First-principles data

Calculations on InAu4La (F-43m, cubic) with PET-OMat-S (machine-learned potential) yield a bulk elastic modulus of 95 GPa.
With BEEF-vdW, we obtain for NbPtSi (Pnma) (remark: doubtful: it includes the strain energy of another functional's geometry) an E_f of -0.77 eV per atom.
Calculations on BaSrMg2Si2 (P4mm) with r2SCAN yield an E_f of -0.47 eV per atom.
Calculations on Hf3Te2Se (R32, rhombohedral) with PBEsol yield an atomic volume of 21.4 Å3/atom.